Simulation summary

CaCu5-type SrPt5 (r2SCAN structure) was studied in r2SCAN with spin–orbit coupling + Boltzmann transport with a constant relaxation time (remark: the same calculation in r2SCAN missed its lab check on Hall coefficients for a constant mean free path; the mean Hall coefficient's sign depends on the scattering that is assumed), where its ordinary low-field Hall coefficient R_H for B ∥ a at 295 K (negative for electrons) equals 1.20 ×10⁻¹⁰ m³/C, its 295 K low-field ordinary Hall coefficient (B along c, electrons negative, holes positive) equals 1.97 ×10⁻¹⁰ m³/C and its direction-averaged initial slope dρ_H/dB of the ordinary Hall resistivity at 295 K (negative if electron-like) equals 1.45 ×10⁻¹⁰ m³/C.